crystal	space group	system	method	result
MoZrO4	No. 12	at 300 K	r2SCAN+U	lattice thermal conductivity along the a axis 16 W/m·K; κ_L,b 17 W/m·K; c-axis lattice thermal conductivity 28 W/m·K
PbCaSr	No. 62	-	r2SCAN	frequency of the most intense IR-active phonon 82 cm⁻¹; IR intensity of the most intense mode 128 km/mol; total infrared intensity 524 km/mol; max. polar LO freq. 176 cm⁻¹